DFT results

* unsupported 5-cation-layer ZrO2 (111) slab cleaved from the cubic Fm-3m phase, surface oxygen replaced by fluorine (2 F per O), 2 O exchanged per side per 45 Å²: r2SCAN+rVV10 (remark: not checked against measurements; the film left that phase as it relaxed, and what it became depends on the search) mean cation Bader charge in cation layer 1 (counted from the surface, mean of both faces) 2.70 e, mean cation Bader charge in cation layer 2 (counted from the surface, mean of both faces) 2.68 e, mean cation Bader charge in cation layer 3 (counted from the surface, mean of both faces) 2.68 e